{"formula": "orthorhombic Sn3FeY", "sg": "Cmmm, orthorhombic", "xc": "r2SCAN", "computed band gap [eV]": 0.00}
{"formula": "monoclinic SnNi3S4", "sg": "C2, monoclinic", "xc": "r2SCAN", "computed band gap [eV]": 0.00}
{"formula": "Y6Fe", "sg": "Pnma", "xc": "r2SCAN", "computed band gap [eV]": 0.00}
{"formula": "tetragonal Tl2TeI2Cl4", "sg": "I4/m, tetragonal", "xc": "HSE06", "computed band gap [eV]": 2.37}
{"formula": "orthorhombic TlKCs2As2", "sg": "Ibam, orthorhombic", "xc": "r2SCAN+rVV10", "computed band gap [eV]": 0.80}
{"formula": "TlInMo2O8", "sg": "Pnma", "xc": "r2SCAN", "computed band gap [eV]": 4.07}
{"formula": "Sr6Sn2O", "sg": "P21/c", "xc": "HSE06", "computed band gap [eV]": 0.47}
{"formula": "monoclinic C2H10Co2F4N2O6P2", "sg": "C2/c, monoclinic", "xc": "HSE06", "computed band gap [eV]": 4.90}
{"formula": "rhombohedral PaAc3Cs3S8", "sg": "R-3m, rhombohedral", "xc": "HSE06", "computed band gap [eV]": 1.96}
{"formula": "rhombohedral Tl4NaK3Br8", "sg": "R-3m, rhombohedral", "xc": "HSE06", "computed band gap [eV]": 3.96}
{"formula": "AuGaSi", "sg": "C2/m", "xc": "r2SCAN", "computed band gap [eV]": 0.00}
{"formula": "orthorhombic Au3Pt2La", "sg": "Imm2, orthorhombic", "xc": "HSE06", "computed band gap [eV]": 0.00}
{"formula": "tetragonal CoAs2O4", "sg": "P4_2/m, tetragonal", "xc": "HSE06", "computed band gap [eV]": 3.79}
{"formula": "triclinic C10H20MnO12", "sg": "P-1, triclinic", "xc": "HSE06", "computed band gap [eV]": 4.25}
{"formula": "monoclinic Y3VO8H3", "sg": "P2_1/m, monoclinic", "xc": "HSE06", "computed band gap [eV]": 3.60}
{"formula": "tetragonal Sr2Cs2SbP", "sg": "P4mm, tetragonal", "xc": "HSE06", "computed band gap [eV]": 1.97}